First-principles data

HSE06@PBE predicts that W4SeTe7 [No. 6] (+1.6% uniaxial strain along [100]) has a calculated band gap of 1.12 eV.
HLE16 gives diphosphorus trisulfide [No. 62] a calculated band gap of 1.20 eV.